Calculated properties

RPBE predicts that the Σ7 (111) twist grain boundary in fcc Al (remark: not checked against measurements) has an interfacial work of separation of 1.26 J m⁻². DFT-PBEsol predicts that the Σ3 (55-1)/(117)[1-10] asymmetric tilt grain boundary in rock-salt TiC (remark: not checked against measurements) has an interfacial work of separation of 4.07 J m⁻².